Calculated properties

Task: estimate the DFT-PBE result for Ag$_{6}$InSn in P4/mmm.
Answer: min. optical phonon freq. at Γ (imag. as negative) 58.04 cm^-1

Q: What does DFT-r2SCAN give for HfWNbC3 in P-3m1 (at 15 GPa)?
A: The density of electronic states g(E) within roughly 0.4 eV on either side of the Fermi level is 0.314 states/eV per atom.